Computed values

Compound & Method & Distance to the nearest Cu atom (at its lowest site) [Å] & Height above the clean surface's outermost atom (at its lowest site) [Å] & Bader charge (at its lowest site) [e] & Magnitude of its Hirshfeld spin moment (at its lowest site) [μB] \\
\hline
a single Mo adatom on Cu(100) under 1.5% of biaxial tension & r²SCAN+rVV10 & 2.59 & 1.84 & 0.36 & 3.98 \\